Calculated properties

According to HSE06@PBE, a two-dimensional crystal of lead telluride (PbTe) (constrained to the SnTe lattice) has an ionization potential of 4.3 eV. According to LDA+U, a two-dimensional crystal of manganese(II) iodide (MnI2) has an ionization potential of 5.9 eV. According to HSE06, a two-dimensional crystal of nickel dioxide (NiO2) (+1.5% in-plane biaxial strain) (remark: doubtful: the step to a band edge, which was taken from another method's bands, may not hold here) has an ionization potential of 9.6 eV. According to HSE06, a two-dimensional crystal of ordered HfS0.5Se1.5 has an ionization potential of 6.0 eV.